DFT results

At the rev-vdW-DF2//r²SCAN+rVV10 level, the reaction Ni* + Hhfac(g) → Ni(hfac)(g) + 0.5 H2(g) at the added Ni atom (originally bonded to 3 Ni) on adatom on Ni(111) (1.30 nm² cell) (remark: not checked against measurements) shows an overall reaction energy, normalised to the number of atoms removed of 1.18 eV. According to rev-vdW-DF2//r²SCAN+rVV10, the reaction Ti* + 4 F* + 2 HI(g) → Ti vacancy + TiF2I2(g) + 2 HF(g) at a top Ti atom (originally bonded to 4 O and 2 F) on fluorinated anatase TiO2(101), with 10.3 F per nm² (1.16 nm² cell) (remark: r2SCAN+rVV10 missed its lab check on which materials etch) has an overall reaction energy, normalised to the number of atoms removed of 3.53 eV. At the RPBE//r²SCAN+rVV10 level, the etch reaction HfF4(s) + 2 Htfac(g) → HfF2(tfac)2(g) + 2 HF(g) (tfac = trifluoroacetylacetonate) of HfF4 (bulk) in C2/c (remark: only r2SCAN+rVV10 has a lab check's verdict) shows an overall reaction energy, normalised to the number of atoms removed of 0.80 eV. According to RPBE//r²SCAN+rVV10, the reaction Li* + F* + 2 THF(g) → Li vacancy + LiF(THF)2(g) at a top Li atom (originally bonded to 5 F) on (100) LiF surface (1.18 nm² cell) (remark: not checked against measurements) has an overall reaction energy, normalised to the number of atoms removed of 2.15 eV. At the ωB97M-V//r²SCAN+rVV10 level, the etch reaction SnF4(s) + 3 HI(g) → SnFI3(g) + 3 HF(g) of SnF4 (bulk) in I4/mmm (remark: only r2SCAN+rVV10 has a lab check's verdict) shows an overall reaction energy, normalised to the number of atoms removed of -0.04 eV. At the r²SCAN+rVV10 level, the reaction Zn* + 2 F* + 2 PMe3(g) → ZnF2(PMe3)2(g) at the added Zn atom (originally bonded to 5 F) on ZnF2(110) with one added ZnF2 unit (1.65 nm² cell) (remark: not checked against measurements) shows an overall reaction energy, normalised to the number of atoms removed of 0.44 eV. At the ωB97M-V//r²SCAN+rVV10 level, the reaction Mn* + 2 Cl* + 2 C2H6(g) → Mn vacancy + Mn(C2H5)2(g) + 2 HCl(g) at a top Mn atom (originally bonded to 5 Cl) on MnCl2(10-14) (1.58 nm² cell) (remark: r2SCAN+rVV10 missed its lab check on which materials etch) shows an overall reaction energy, normalised to the number of atoms removed of 7.76 eV. At the rev-vdW-DF2//r²SCAN+rVV10 level, the etch reaction ScF3(s) + 3 NH3(g) → Sc(NH2)3(g) + 3 HF(g) of ScF3 (bulk) in Pm-3m (remark: only r2SCAN+rVV10 has a lab check's verdict) shows an overall reaction energy, normalised to the number of atoms removed of 7.32 eV. At the r²SCAN+rVV10 level, the reaction Y* + 3 F* + 2 CO(g) → Y vacancy + YF3(CO)2(g) at a top Y atom (originally bonded to 8 F) on YF3(010) (1.66 nm² cell) (remark: not checked against measurements) shows an overall reaction energy, normalised to the number of atoms removed of 5.55 eV. At the HSE06-D3(BJ)//r²SCAN+rVV10 level, the etch reaction CaF2(s) + 2 HI(g) → CaI2(g) + 2 HF(g) of bulk CaF2 in Fm-3m (remark: only r2SCAN+rVV10 has a lab check's verdict) shows an overall reaction energy, normalised to the number of atoms removed of 3.75 eV. At the HSE06-D3(BJ)//r²SCAN+rVV10 level, the reaction In* + 3 F* + 3 iPrOH(g) → In vacancy + In(OiPr)3(g) + 3 HF(g) at a top In atom (originally bonded to 3 O and 3 F) on fluorinated bixbyite In2O3(111) with 3.4 F/nm² (1.78 nm² cell) (remark: r2SCAN+rVV10 missed its lab check on which materials etch) shows an overall reaction energy, normalised to the number of atoms removed of 6.91 eV. According to rev-vdW-DF2//r²SCAN+rVV10, the etch reaction CuCl(s) + CH4(g) → Cu(CH3)(g) + HCl(g) of bulk CuCl in F-43m (remark: only r2SCAN+rVV10 has a lab check's verdict) has an overall reaction energy, normalised to the number of atoms removed of 3.44 eV. At the RPBE//r²SCAN+rVV10 level, the etch reaction 1/2 Sc2O3(s) + 3 Hhfac(g) → Sc(hfac)3(g) + 1.5 H2O(g) of bulk Sc2O3 in Ia-3 (remark: only r2SCAN+rVV10 has a lab check's verdict; the last uptake includes an O atom's return to its site) shows an overall reaction energy, normalised to the number of atoms removed of -0.78 eV. At the ωB97M-V//r²SCAN+rVV10 level, the reaction Hf* + 4 F* + 3 HNMe2(g) → Hf vacancy + HfF(NMe2)3(g) + 3 HF(g) at a top Hf atom (originally bonded to 6 F) on amorphous HfF4 (1.39 nm² cell) (remark: r2SCAN+rVV10 missed its lab check on which materials etch; one site of one small amorphous model) shows an overall reaction energy, normalised to the number of atoms removed of 6.48 eV. According to rev-vdW-DF2//r²SCAN+rVV10, the reaction Hf* + 4 F* + H(Me2amd)(g) → Hf vacancy + HfF3(Me2amd)(g) + HF(g) (Me2amd = N,N'-dimethylacetamidinate) at a top Hf atom (originally bonded to 6 F; already out on the surface, 6.3 Å from its lattice site) on F-terminated m-HfO2(-111) (18.3 F nm⁻²) (in a rebuilt form of the surface, 1.31 nm² cell) (remark: r2SCAN+rVV10 missed its lab check on which materials etch; the surface has many rebuilt forms, and lower ones may exist; the surface is metastable, as it has a lower form) has an overall reaction energy, normalised to the number of atoms removed of 2.26 eV. At the r²SCAN+rVV10 level, the reaction Co* + 2 Cl* + C2H6(g) → CoCl(C2H5)(g) + HCl(g) at the added Co atom (originally bonded to 4 Cl) on CoCl2(10-14) with a single extra CoCl2 formula unit (1.49 nm² cell) (remark: this method missed its lab check on which materials etch; another spin state is close in energy) shows an overall reaction energy, normalised to the number of atoms removed of 3.37 eV. According to rev-vdW-DF2//r²SCAN+rVV10, the reaction Ga* + 3 F* + 2 THF(g) → Ga vacancy + GaF3(THF)2(g) at a top Ga atom (originally bonded to 3 F and 2 O) on fluorinated β-Ga2O3(010), with 11.6 F per nm² (1.37 nm² cell) (remark: not checked against measurements; the surface is metastable, as it has a lower form) has an overall reaction energy, normalised to the number of atoms removed of 1.99 eV. According to r²SCAN+rVV10, the etch reaction GaF3(s) + 3 NH3(g) → Ga(NH2)3(g) + 3 HF(g) of bulk GaF3 in R-3c has an overall reaction energy, normalised to the number of atoms removed of 4.37 eV. According to ωB97M-V//r²SCAN+rVV10, the etch reaction LaCl3(s) + 2 CH3SH(g) → LaCl(SCH3)2(g) + 2 HCl(g) of LaCl3 (bulk) in P63/m (remark: only r2SCAN+rVV10 has a lab check's verdict) has an overall reaction energy, normalised to the number of atoms removed of 5.57 eV. According to RPBE//r²SCAN+rVV10, the reaction In* + 3 F* + 2 N2H4(g) → In vacancy + InF3(N2H4)2(g) at a top In atom (originally bonded to 6 F) on (01-12) InF3 surface (1.17 nm² cell) (remark: not checked against measurements) has an overall reaction energy, normalised to the number of atoms removed of 1.33 eV. At the ωB97M-V//r²SCAN+rVV10 level, the etch reaction CdF2(s) + HCOOH(g) → CdF(HCOO)(g) + HF(g) of CdF2 (bulk) in Fm-3m (remark: only r2SCAN+rVV10 has a lab check's verdict) shows an overall reaction energy, normalised to the number of atoms removed of 2.85 eV. According to ωB97M-V//r²SCAN+rVV10, the reaction Al* + 3 F* + 3 HNMe2(g) → Al vacancy + Al(NMe2)3(g) + 3 HF(g) at a top Al atom (originally bonded to 6 F) on alpha-AlF3 (01-12), 6-fold coordinated site (1.92 nm² cell) (remark: r2SCAN+rVV10 missed its lab check on which materials etch) has an overall reaction energy, normalised to the number of atoms removed of 8.60 eV. According to ωB97M-V//r²SCAN+rVV10, the reaction Sn* + 4 F* + 2 NH3(g) → Sn vacancy + SnF4(NH3)2(g) at a top Sn atom (originally bonded to 5 O and 1 F) on SnO2(110) (rutile, fluorinated, F coverage 9.3 nm⁻²) (1.29 nm² cell) (remark: not checked against measurements; sensitive to the slab's thickness) has an overall reaction energy, normalised to the number of atoms removed of 3.58 eV. According to ωB97M-V//r²SCAN+rVV10, the etch reaction BaF2(s) + HCOOH(g) → BaF(HCOO)(g) + HF(g) of BaF2 (bulk) in Fm-3m (remark: only r2SCAN+rVV10 has a lab check's verdict) has an overall reaction energy, normalised to the number of atoms removed of 3.84 eV.